DFT results

samarium oxysulfide (P3̄m1) was studied in hybrid DFT (HSE06) (remark: 4f levels left out), where its calculated minimum vertical gap between the valence and conduction bands equals 4.42 eV.

Li₂B₂Se₅ (Cmme) was studied in Slack's formula on r2SCAN's elastic constants, where its lattice thermal conductivity estimated with the Slack equation at 300 K equals 0.1 W m-1 K-1.

RuLa (Pnma) was studied in DFT (r2SCAN), where its E_form equals -0.17 eV atom⁻¹.

YCsSe₂ (R3̄m) was studied in r2SCAN+rVV10, where its ρ equals 4.93 g/cm3, its decomposition energy (negative if stable) equals -88 meV/atom and its atomisation energy per atom equals 4.68 eV atom⁻¹.

TaBO4 (I41/a) was studied in DFT (r2SCAN), where its clamped-ion permittivity ε∞ computed with the r2SCAN functional equals 5.30.

Within DFT (r2SCAN), VRbNF₃ (P4mm) is found to have an E_form of -2.35 eV atom⁻¹.

SnTl₂I₄ (Pbam) was studied in hybrid DFT (HSE06), where its calculated VBM–CBM gap equals 2.48 eV.

NaSbB₆O₁₂ (P3̄) was studied in r2SCAN+rVV10, where its average volume per atom equals 12.7 Å^3/atom.

Co₅LaP₃ (Cmcm) was studied in DFT (r2SCAN), where its largest local moment equals 0.92 μB, its Js equals 0.32 T and its unsigned degree of spin polarisation at EF equals 32 %.

CdB₂₁N₂₁ (P6̄) was studied in hybrid DFT (HSE06), where its calculated VBM–CBM gap equals 4.12 eV.

NaSbBr₂F₂ (Cmm2) was studied in DD-r2SCANH with spin-orbit coupling, where its calculated VBM–CBM gap equals 4.34 eV.

La₃CaSi₄ (Amm2) was studied in DFT (r2SCAN), where its ρ equals 4.66 g/cm3, its decomposition energy (negative if stable) equals 31 meV/atom, its atomisation energy per atom equals 4.81 eV atom⁻¹ and its D(EF) equals 0.63 per eV per atom.